Calculated properties

According to DFT (LDA), Ga2NAs in P3m1 (+1% biaxial strain in the (0001) plane) has a volume per atom of 16 A^3/atom.